At the LAK level, Hf3TiSe8 (P-3m1) (remark: doubtful: it includes the strain energy of another functional's geometry) shows an energy of mixing from HfSe2 and TiSe2 in the P-3m1 structure of 8.905 meV/atom. At the HSE06 hybrid DFT level, cadmium incorporated on the calcium sublattice (CdCa) (14-fold site) in Ca9Sn3O2 (P-3m1) (site fraction 1/18) shows a computed gap between filled and empty levels of 0.029 eV.